DFT results

Q: What does DFT (r2SCAN) give for Ca<sub>2</sub>CuZn<sub>6</sub> (space group P-3m1, trigonal)?
A: The elastic stiffness C11 is 92.3 GPa, the elastic stiffness C12 is 38.3 GPa, the elastic stiffness C13 is 55.0 GPa, the elastic stiffness C33 is 89.2 GPa, the elastic stiffness C44 is 29.2 GPa and the elastic stiffness C14 is 24.2 GPa.

Q: What does DFT (r2SCAN) give for RuIr<sub>6</sub>Ga (space group P4/mmm, tetragonal)?
A: The size of the Ga NMR quadrupolar coupling C<sub>Q</sub> is 1.03 MHz and the highest zero-field quadrupole resonance frequency of the Ga nuclei is 0.516 MHz.

Q: What does DFT (r2SCAN) give for BaRhAl9 (space group P63/mmc)?
A: The unscreened intraband plasma energy is 3.78 eV, the lowest principal unscreened plasma frequency is 3.71 eV, the lowest volume plasmon energy E<sub>p</sub> is 13.50 eV, the localized surface plasmon resonance quality factor −ε<sub>1</sub>/ε<sub>2</sub> at 633 nm is 0.22, the solar absorptance of an opaque sample is 34 % and the visible light transmittance of a 10 nm film is 15 %.

Q: What does DFT (r2SCAN) give for Sc<sub>2</sub>RhAu (space group P4/mmm, tetragonal)?
A: The ε<sub>2</sub>^inter(0.5 eV) is 31, the ε<sub>2</sub>^inter(0.75 eV) is 29, the ε<sub>2</sub>^inter(1 eV) is 18, the ε<sub>2</sub>^inter(1.25 eV) is 10, the ε<sub>2</sub>^inter(1.5 eV) is 8.2 and the ε<sub>2</sub>^inter(2 eV) is 6.7.

Task: estimate the hybrid DFT (HSE06) result for Yb<sub>6</sub>IrO<sub>12</sub> (space group R-3, rhombohedral).
Answer: computed minimum direct band gap 1.84 eV

Task: estimate the DFT (r2SCAN) result for Ti6TaZn5 (space group Immm).
Answer: elastic stiffness C11 231 GPa, elastic stiffness C12 107 GPa, elastic stiffness C13 34.9 GPa, elastic stiffness C22 158 GPa, elastic stiffness C23 105 GPa and elastic stiffness C33 229 GPa

Task: estimate the r2SCAN+U shifted to the HSE06 gap result for BaYZn<sub>3</sub>CoO<sub>7</sub> (space group Cmc2<sub>1</sub>, orthorhombic).
Answer: direct absorption onset at α = 1 μm⁻¹ 3.20 eV, computed absorption onset relative to the band gap 0.33 eV, direct absorption onset at α = 10 μm⁻¹ 3.78 eV, α<sub>dir</sub>(589 nm) 0.00 per μm and theoretical maximum power conversion efficiency of a 0.5 μm thick solar cell from direct absorption 3.3 %

Q: What does DFT (r2SCAN) give for Zr<sub>4</sub>CoBi<sub>2</sub> (space group I4/mcm, tetragonal)?
A: The smallest cobalt–cobalt separation d<sub>min</sub> is 2.61 Å, the nearest-neighbour Zr–Co distance is 2.70 Å and the nearest-neighbour Zr–Bi distance is 3.07 Å.